Ta2HfAsP2 [Amm2], on the lattice of Ta2NbAsP2 by r2SCAN => average DOS within approximately ±0.2 eV of the Fermi level 0.577 states/eV per atom, ħω_p (directional average) 3.231 eV, ⟨ρλ⟩ (orientational average) 17.38 10⁻¹⁶ Ω m²
NiCoZr2 [#11], under biaxial strain of -1% in the (001) plane by MACE-MPA-0 (machine-learned potential) (remark: without LO-TO splitting) => highest Γ-point phonon frequency 197 1/cm